conversion of H₂O and SiH(OH)₂(GeH₃) to SiH(OH)₃ and GeH₄ in an aqueous medium, 1 molar in pure water, molecules treated as undissociated, explicit solvent omitted by PBE0-D3(BJ)/SMD//B3LYP-D4 (remark: checked against only a few measurements) → ΔG of reaction (25 °C) -97.4 kJ mol⁻¹
H₃PO₄(aq) + SiF(OH)(OSiH₃)₂(aq) → SiF(OH)(OSiH₃)(OP(O)(OH)₂)(aq) + SiH₃(OH)(aq), 1 molar in pure water, molecules treated as undissociated, explicit solvent omitted by r2SCAN-D4/SMD//B3LYP-D4 (remark: checked against only a few measurements) → ΔG of reaction (25 °C) 15.4 kJ mol⁻¹
conversion of H₂O and Hf(OH)₃(NH₂) to NH₃ and Hf(OH)₄ in an aqueous medium, 1 molar in pure water, molecules treated as undissociated, explicit solvent omitted by DLPNO-CCSD(T)/CBS//B3LYP-D4 plus ωB97M-V/SMD solvation (remark: checked against only a few measurements) → ΔG of reaction (25 °C) -64.4 kJ mol⁻¹
conversion of CH₃C(O)OOH and SiH₂(OH)(SiH₂PH₂) to CH₃COOH and SiH₂(OH)(OSiH₂PH₂) in an aqueous medium, 1 molar in pure water, molecules treated as undissociated, explicit solvent omitted by LC-ωPBE-D3(BJ)/SMD//B3LYP-D4 (remark: checked against only a few measurements) → ΔG of reaction (25 °C) -528.3 kJ mol⁻¹
H₃PO₄(aq) + GeCl(OH)₂(OGeH₃)(aq) → P(O)(OH)₂(OGeCl(OH)₂)(aq) + GeH₃(OH)(aq), 1 molar in pure water, molecules treated as undissociated, explicit solvent omitted by PBE0-D3(BJ)/SMD//B3LYP-D4 (remark: checked against only a few measurements) → ΔG of reaction (25 °C) 8.4 kJ mol⁻¹
conversion of HF and GeF₃(GeH₃) to GeF₄ and GeH₄ in an aqueous medium, 1 molar in pure water, molecules treated as undissociated, explicit solvent omitted by ωB97M-V/SMD//B3LYP-D4 (remark: checked against only a few measurements; the continuum hydrates HF too weakly) → ΔG of reaction (25 °C) 34.7 kJ mol⁻¹, ΔE_elec of reaction 44.6 kJ mol⁻¹
conversion of HF and SiH₃(OH) to SiH₃F and H₂O in an aqueous medium, 1 molar in pure water, molecules treated as undissociated, explicit solvent omitted by ωB97M-V/C-PCM//B3LYP-D4 (remark: checked against only a few measurements) → ΔG of reaction (25 °C) -29.6 kJ mol⁻¹
conversion of CH₃C(O)OOH and Si(SiH₃)(OSiH₃)₃ to CH₃COOH and Si(OSiH₃)₄ in an aqueous medium, 1 molar in pure water, molecules treated as undissociated, explicit solvent omitted by LC-ωPBE-D3(BJ)/SMD//B3LYP-D4 (remark: checked against only a few measurements) → ΔG of reaction (25 °C) -538.1 kJ mol⁻¹
transformation of Si(OH)(NH₂)₂(NHSiH₃) plus H₂SO₄ into SiH₃(NH₂) plus Si(OH)(NH₂)₂(OS(O)₂(OH)) under aqueous conditions, 1 molar in pure water, molecules treated as undissociated, explicit solvent omitted by r2SCAN-D4/SMD//B3LYP-D4 (remark: checked against only a few measurements) → ΔG of reaction (25 °C) -107.0 kJ mol⁻¹
aqueous reaction H3PO4 + In(OH)2(OGa(OH)2(H2O))(H2O) → P(O)(OH)2(OGa(OH)2(H2O)) + In(OH)3(H2O), 1 molar in pure water, molecules treated as undissociated, explicit solvent omitted by ωB97M-V/C-PCM//B3LYP-D4 (remark: checked against only a few measurements) → ΔG of reaction (25 °C) 1.2 kJ mol⁻¹
conversion of HF and Si(OSiH₃)₄ to SiF(OSiH₃)₃ and SiH₃(OH) in an aqueous medium, 1 molar in pure water, molecules treated as undissociated, explicit solvent omitted by ωB97M-V/SMD//B3LYP-D4 (remark: checked against only a few measurements; the continuum hydrates HF too weakly) → ΔG of reaction (25 °C) -24.6 kJ mol⁻¹, ΔE_elec of reaction -20.7 kJ mol⁻¹
conversion of H₂O and SiH₃(GeH₃) to GeH₃(OH) and SiH₄ in an aqueous medium, 1 molar in pure water, molecules treated as undissociated, explicit solvent omitted by LC-ωPBE-D3(BJ)/SMD//B3LYP-D4 (remark: checked against only a few measurements) → ΔG of reaction (25 °C) -3.1 kJ mol⁻¹
the aqueous reaction H2O2 + GeHF(SiH3)2 → H2O + GeHF(SiH3)(OSiH3), undissociated molecules at 1 mol/L in pure water, no explicit solvent by DLPNO-CCSD(T)/CBS//B3LYP-D4 plus ωB97M-V/SMD solvation (remark: checked against only a few measurements) → ΔG of reaction (25 °C) -451.8 kJ mol⁻¹
the aqueous reaction NH3 + SiBr(SiH3)3 → HBr + Si(NH2)(SiH3)3, undissociated molecules at 1 mol/L in pure water, no explicit solvent by DLPNO-CCSD(T)/CBS//B3LYP-D4 plus ωB97M-V/SMD solvation (remark: checked against only a few measurements) → ΔG of reaction (25 °C) 63.9 kJ mol⁻¹
conversion of CH₃C(O)OOH and SiH₂(OH)(SiH₂F) to CH₃COOH and SiH₂(OH)(OSiH₂F) in an aqueous medium, 1 molar in pure water, molecules treated as undissociated, explicit solvent omitted by DLPNO-CCSD(T)/CBS//B3LYP-D4 plus ωB97M-V/SMD solvation (remark: checked against only a few measurements) → ΔG of reaction (25 °C) -582.0 kJ mol⁻¹
conversion of CH₃C(O)OOH and Si(GeH₃)(SiH₃)₂(SiH₂OH) to CH₃COOH and Si(GeH₃)(SiH₃)₂(OSiH₂OH) in an aqueous medium, 1 molar in pure water, molecules treated as undissociated, explicit solvent omitted by ωB97M-V/C-PCM//B3LYP-D4 (remark: checked against only a few measurements) → ΔG of reaction (25 °C) -502.8 kJ mol⁻¹